First-principles data

Task: estimate the PBE result for a (001) film of HfC (about 12 Å thick, with W for the outermost Hf).
Answer: work function 3.9 eV

Task: estimate the r2SCAN result for a neutral H interstitial in TaNb3 (Fm-3m) (32-atom cell, Ta-rich) (remark: doubtful: it includes the strain energy of another functional's geometry).
Answer: formation energy -0.4 eV

Task: estimate the PBE result for fluorine substituting for oxygen in tetragonal CuO (#131) (1 out of 16).
Answer: density of states within about 0.4 eV of the Fermi level 0.612 states/eV per atom

Q: What does PET-OMat-S (machine-learned potential) give for the rhombohedral ordered Hf0.5Zr0.5C(11-20) surface (#166) (t_film = 4.9 Å)?
A: The surface energy is 3.3 J/m².

Q: What does PBE give for a neutral vacancy on the vanadium sublattice in rhombohedral VTaC2 (#166) (28-atom cell, chemical potentials of the pure elements)?
A: The formation energy is 4.4 eV.

Q: What does PBEsol give for rhombohedral Ca2N (#166)?
A: The density of states within about 0.2 eV of the Fermi level is 0.299 states/eV per atom and the mean Fermi velocity is 4.590 10⁵ m/s.

Q: What does MACE-MPA-0 (machine-learned potential) give for the orthorhombic AuCuSn2(001) surface (#58) (t_film = 8.7 Å)?
A: The surface energy is 0.6 J/m².

Q: What does r2SCAN give for zinc-blende SnC?
A: The calculated smallest direct gap is 0.848 eV.

Q: What does r2SCAN+rVV10 give for nickeline (NiAs) (#194)?
A: The density of states within about 0.2 eV of the Fermi level is 0.525 states/eV per atom and the mean Fermi velocity is 5.771 10⁵ m/s.

Q: What does PBE0@PBE give for the monoclinic Si2GeN4(010) surface (#11) (t_film = 4.4 Å)?
A: The calculated band gap is 2.7 eV.

Q: What does r2SCAN give for the (110) surface of Co2PdNi (Pmmm) (8.3 Å film)?
A: The density of states within about 0.2 eV of the Fermi level is 0.853 states/eV per atom, the spin polarisation near the Fermi level is -72.77 % and the largest spin moment on one atom is 2.044 μB.

Task: estimate the PBE result for the (0001) surface of rhombohedral Sb (R-3m) (18.4 Å film).
Answer: work function 4.3 eV
Measurements on Sb (R-3m) find a work function of 4.7 eV.

Q: What does PBE give for monoclinic Cd3ZnSe2Te2 (#8)?
A: The shortest distance between two atoms is 2.488 Å.

Task: estimate the optB88-vdW result for bismuth substituting for selenium (site 1 of 2) in 4H(b)-TaSe2 (1 out of 24).
Answer: density of states within about 0.4 eV of the Fermi level 0.583 states/eV per atom

Q: What does r2SCAN give for a neutral vacancy on the barium sublattice in hexagonal BaAgBi (#194) (24-atom supercell)?
A: The calculated gap between filled and empty levels is 0.000 eV.

Task: estimate the BLYP result for a neutral arsenic interstitial in triclinic CaMgZn4As4 (#2) (30-atom supercell) (remark: doubtful).
Answer: net spin moment of the cell 0.349 μB and largest spin moment on one atom 0.091 μB